Calculated properties

Task: estimate the DFT (r2SCAN) result for Ag4ZnAl (Cmmm, orthorhombic).
Answer: resistivity × MFP, worst axis 12.0 ×10⁻¹⁶ Ω m²

Task: estimate the DFT (r2SCAN) result for Ni4PdCu4 (I4/mmm, tetragonal).
Answer: resistivity × MFP, worst axis 11.1 ×10⁻¹⁶ Ω m²

Q: What does DFT (r2SCAN) give for NbNi12Si3 (P4/mmm, tetragonal)?
A: The resistivity × MFP, worst axis is 126 ×10⁻¹⁶ Ω m².

Task: estimate the DFT (r2SCAN) result for ZrRuSn (P4/nmm, tetragonal).
Answer: resistivity × MFP, worst axis 31.8 ×10⁻¹⁶ Ω m²